Computed values

HSE06-D3(BJ)//r2SCAN+rVV10 with a CCSD(T) cluster correction gives the etch step (*O)3Si(OSi(CH3)3) + HF(g) + NH3(g) → (*O)2SiF(OSi(CH3)3) + *OH + NH3(g) (HF breaking the Si-O back bond, with NH3 as the proton's relay) on amorphous SiO2 with 2.1 OSiMe3 and 2.1 OH per nm² (at the Si that starts bonded to O at 1.59, O at 1.61, O at 1.65 and O at 1.65 Å, whose 1.61 Å bond breaks, 1.45 nm² cell) (remark: not checked against measurements; one patch of a glass that a learned potential made; one site of one small amorphous model) an energy change on co-adsorbing the two unreacted molecules (negative means bound) of -1.24 eV, an overall reaction energy (isolated reactants to isolated products) of -0.07 eV and a reaction energy from separated reactants to adsorbed products of -0.65 eV.